DFT results

HSE06 hybrid DFT run on Y5Bi4Se (No. 87), (110) surface plane, 6.9 Å film (remark: doubtful: it includes the strain energy of another functional's geometry) finished: surface energy γ = 0.83 J m-2
DFT (PBEsol) run on TiGaAl (I41/amd), (001) surface, 12.0 Å film finished: surface energy γ = 1.79 J m-2
HSE06 hybrid DFT run on NbPd2 (I4/mmm), (110) surface, 7.1 Å film (remark: doubtful: it includes the strain energy of another functional's geometry) finished: surface energy γ = 1.89 J m-2
r²SCAN+SOC run on LaGa2Al4 (No. 65), (100) surface plane, 4.2 Å film finished: surface energy γ = 0.95 J m-2
GAM run on CdSnWO6 (No. 102), (100) surface plane, 4.8 Å film (remark: doubtful: it includes the strain energy of another functional's geometry) finished: surface energy γ = 0.58 J m-2
r2SCAN meta-GGA run on LiSrZnF6 (P312), (11-20) surface, 10.3 Å film finished: surface energy γ = 0.48 J m-2
PET-MAD-S 1.6 (machine-learned potential) run on Mg5Y (No. 123), (101) surface plane, 10.0 Å film finished: surface energy γ = 0.91 J m-2
r2SCAN meta-GGA run on Ag5In2Sn2 (P-1), (010) surface, 10.1 Å film (remark: doubtful: it includes the strain energy of another functional's geometry) finished: surface energy γ = 0.54 J m-2
SevenNet-l3i5 (machine-learned potential) run on Sr2Sb2Te (No. 139), (101) surface plane, 8.3 Å film finished: surface energy γ = 0.19 J m-2
DFT (PBEsol) run on Cs4RbCuSb2 (No. 166), (11-20) surface plane, 12.7 Å film finished: surface energy γ = 0.20 J m-2
r2SCAN meta-GGA run on TiAl12 (No. 204), (001) surface plane, 3.8 Å film finished: surface energy γ = 1.17 J m-2
WC run on CaAuAl (No. 129), (100) surface plane, 19.3 Å film (remark: doubtful: it includes the strain energy of another functional's geometry) finished: surface energy γ = 1.00 J m-2
HISS+SOC run on K2HgSeTe (No. 11), (100) surface plane, 15.9 Å film (remark: doubtful: it includes the strain energy of another functional's geometry) finished: surface energy γ = 0.10 J m-2
r²SCAN+SOC run on TiPtAuCu (No. 119), (100) surface plane, 5.8 Å film (remark: doubtful: it includes the strain energy of another functional's geometry) finished: surface energy γ = 1.98 J m-2
SevenNet-0 (machine-learned potential) run on Co2Pd2Ni3 (No. 44), (100) surface plane, 3.9 Å film finished: surface energy γ = 2.04 J m-2
PET-OMat-S+D3(BJ) (machine-learned potential) run on Cs2CdAsH (No. 11), (100) surface plane, 7.2 Å film finished: surface energy γ = 0.15 J m-2
DFT-LDA run on HfZr3NbN5 (No. 107), (110) surface plane, 6.8 Å film (remark: doubtful: it includes the strain energy of another functional's geometry) finished: surface energy γ = 1.92 J m-2
SOGGA run on Au2Ag8In (No. 12), (001) surface plane, 18.7 Å film (remark: doubtful: it includes the strain energy of another functional's geometry) finished: surface energy γ = 1.35 J m-2
PET-MAD-S 1.6 (machine-learned potential) run on ordered In0.8Al0.2As0.4Sb0.6 (No. 44), (100) surface plane, 4.4 Å film finished: surface energy γ = 0.45 J m-2
DFT (PBEsol) run on BaSbAs (No. 11), (010) surface plane, 6.4 Å film finished: surface energy γ = 0.65 J m-2
DFT-LDA run on In3BiSe (No. 11), (100) surface plane, 13.0 Å film (remark: doubtful: it includes the strain energy of another functional's geometry) finished: surface energy γ = 0.53 J m-2
HSE06 hybrid DFT run on Rh3PtAl4 (P4/mmm), (110) surface, 8.3 Å film (remark: doubtful: it includes the strain energy of another functional's geometry) finished: surface energy γ = 1.86 J m-2
MACE-MPA-0 (machine-learned potential) run on V2W5 (C2/m), (001) surface, 6.9 Å film finished: surface energy γ = 3.81 J m-2
SevenNet-0 (machine-learned potential) run on MgFeIr2 (No. 225), (110) surface plane, 6.4 Å film finished: surface energy γ = 1.68 J m-2